Simulation summary

## ScTe(20-23) surface (#194)
r²SCAN+rVV10 results
remark: perhaps lowered by a distortion
E_surf: 0.86 J m-2

## Ta₆W(11-20) surface (#148)
r²SCAN+rVV10 results
E_surf: 3.18 J m-2

## Zr₄TaAl₃(001) surface (#140)
DFT (r2SCAN) results
E_surf: 2.00 J m-2

## CsPrHgSe₃(010) surface (#63)
r²SCAN+rVV10 results
E_surf: 0.31 J m-2

## Pb₁₅MnS₄₈(101) surface (#1)
r²SCAN+rVV10 results
remark: may be polar
E_surf: 0.26 J m-2

## Nb₃N(011) surface (#62)
DFT (r2SCAN) results
E_surf: 2.74 J m-2

## CaLa₄N₄(101) surface (#87)
DFT (r2SCAN) results
E_surf: 0.68 J m-2

## Zn4TeSe3 (P-43m), (210) surface
r²SCAN+rVV10 results
E_surf: 0.78 J m-2

## fcc Pt(210) surface
DFT (r2SCAN) results
E_surf: 2.02 J m-2
measured: Pt (Fm-3m): mean surface energy 2.28 J/m² (polycrystal)

## Mo₃CoB₃(131) surface (#63), spin-paired calculation
DFT (r2SCAN) results
E_surf: 3.32 J m-2

## Zr₅Sn₃S(10-11) surface (#193)
DFT (r2SCAN) results
E_surf: 1.55 J m-2

## ZrOsAl(211) surface (#38)
DFT (r2SCAN) results
E_surf: 2.22 J m-2

## AgReO4 (I41/a), (112) surface
DFT (r2SCAN) results
E_surf: 0.25 J m-2

## HfTi₅N₅(101) surface (#12)
DFT (r2SCAN) results
E_surf: 1.71 J m-2

## MgCuAg₂(114) surface (#139)
DFT (r2SCAN) results
E_surf: 1.12 J m-2

## Sc₃PtGe₃(20-1) surface (#12)
DFT (r2SCAN) results
E_surf: 1.07 J m-2

## Zr₂SnC MAX phase(0001) surface (#194)
r²SCAN+rVV10 results
E_surf: 2.12 J m-2

## Cs₃Bi₂I₆Cl₃(20-21) surface (#164)
r²SCAN+rVV10 results
E_surf: 0.18 J m-2

## Sc₂OsAl(102) surface (#123)
r²SCAN+rVV10 results
E_surf: 2.01 J m-2

## IrGa₃(101) surface (#136)
DFT (r2SCAN) results
remark: perhaps lowered by a distortion
E_surf: 0.97 J m-2

## Hg3CdTe4 (P-43m), (100) surface
DFT (r2SCAN) results
E_surf: 0.13 J m-2

## Cu4Al (P213), (210) surface
DFT (r2SCAN) results
E_surf: 1.80 J m-2

## Sc6Te2Se (Pnma), (301) surface
r²SCAN+rVV10 results
E_surf: 1.13 J m-2

## Ca₃Al₂O₆(01-12) surface (#148)
DFT (r2SCAN) results
E_surf: 1.20 J m-2

## Ca₂Pt₈P(031) surface (#38)
DFT (r2SCAN) results
E_surf: 1.51 J m-2

## Fe₄Rh₃(10-11) surface (#166)
DFT (r2SCAN) results
E_surf: 2.19 J m-2

## LuPt₂Si(110) surface (#62)
DFT (PBEsol) results
E_surf: 1.68 J m-2

## ordered Ta₀.₅Nb₀.₅(210) surface (#221)
DFT (r2SCAN) results
E_surf: 2.55 J m-2

## TiV3C (Pnma), (100) surface
DFT (r2SCAN) results
E_surf: 2.76 J m-2

## Zr₅CSb₃(10-10) surface (#193)
DFT (r2SCAN) results
E_surf: 1.16 J m-2

## Ag₂InBO₄(102) surface (#82)
DFT (r2SCAN) results
E_surf: 0.84 J m-2

## Li₂Mg₂Ag₅(110) surface (#139)
DFT (r2SCAN) results
E_surf: 0.82 J m-2